Simulation summary

Calculations on LuZnF$_{5}$ (lutetium zinc fluoride) (Cm) with r2SCAN yield a volume of 13.6 Å³/atom.
With r²SCAN+rVV10, we obtain for Ba2CdAs2 (Cmc21) a mean electron mass of 0.19 m_e.
With r2SCAN, we obtain for lithium molybdate (Li$_{2}$MoO$_{4}$) (I$\bar{4}$2m) an electronic permittivity of 2.82, a lowest optical vibration at Γ of 181 cm⁻¹ and a highest vibration at Γ, with the longitudinal shift of 928 cm⁻¹.
With r²SCAN+D4, we obtain for AlAsO4 (P3121) an energy of formation of -2.21 eV/atom. Measurements on it find a formation enthalpy of -1431.1 kJ/mol (298.15 K).
Calculations on Ba2 Ca1 O6 Se1 (Fm$\bar{3}$m) with HSE06 yield a theoretical band gap of 4.26 eV.
Calculations on ErScWO$_{6}$ (erbium scandium tungsten oxide) (P312) with HSE06 (remark: 4f levels left out) yield a theoretical least direct gap of 5.00 eV.
Calculations on YZnAlSi (Pmmm) with r2SCAN yield a volume of 18.2 Å³/atom.
Calculations on Cd1 Ge1 Li2 S4 (I$\bar{4}$) with vdW-DF3-opt2 yield an energy of formation of -0.90 eV/atom.
Calculations on CsRbCu$_{2}$Se$_{2}$ (cesium rubidium copper selenide) (P2$_{1}$/m) with r²SCAN+rVV10 yield a volume of 33.6 Å³/atom.
Calculations on BaAgAu (P-6m2) with r2SCAN yield a density of 8.46 g/cm³, an energy above competing phases of -8 meV/atom, a cohesive energy of 3.36 eV/atom and a states at Fermi level of 0.30 per eV per atom.
With strained cells' stresses (PBEsol), we obtain for RbSmSe$_{2}$ (rubidium samarium selenide) (R$\bar{3}$m) a longitudinal modulus, as AMSET was given it of 69 GPa.
Calculations on magnesium silicide (Mg$_{2}$Si) (Fm$\bar{3}$m) with r2SCAN yield a density of 2.00 g/cm³, an energy above competing phases of -85 meV/atom and a cohesive energy of 2.90 eV/atom. Experiment gives it a density of 1.99 g/cm³ (cubic, 298 K).